Computed values

HSE06 on r2SCAN geometries gives a Ga atom (neighbours O at 1.80, 1.81 and 1.88 Å; nearest metal In at 2.93 Å; 1.71 Å from the defect) with the most spin in its sphere at an O vacancy (charge +1; the missing O was bonded to 2 In and 1 Ga; nearest metals Ga at 1.7 Å, In at 1.9 Å, In at 2.4 Å, Zn at 3.2 Å and Zn at 3.3 Å) in a-InGaZnO4 cooled at a rate of 3 × 10¹² K/s (remark: a learned potential made the glass; this form is never the stable one in HSE06) a site-projected s spin magnetisation (PAW sphere) of 0.061 electrons, a p spin population ρp inside the atom's PAW sphere of 0.101 electrons and a d-projected spin population within the atomic PAW sphere of 0.015 electrons.